Computed values

r2SCAN+rVV10 predicts that the Clᵢ defect in Cu₃SbTe₄ (I4̄2m) has an E_b of one added Cl atom of -0.26 eV, an effective volume of one added chlorine atom of 23.6 Å^3 and a change in total magnetic moment of the cell on adding one Cl atom of 0.00 μ_B.